1. Sc2PdAu (space group P4/mmm), (110) surface, 4.7 Å film: HISS WF 3.5 eV
2. MnCoGa (space group I4mm), (1 1 0)-oriented surface, film 6.3 angstroms in thickness: HSE06 hybrid DFT (remark: doubtful) WF 4.5 eV
3. YbAuSb (space group P6$_{3}$mc), (10$\bar{1}$0)-oriented surface, film 4.0 angstroms in thickness: r2SCAN meta-GGA WF 3.9 eV
4. Ag2ZnF5 (space group Cmcm), (001) surface, 5.3 Å film: HISS WF 7.6 eV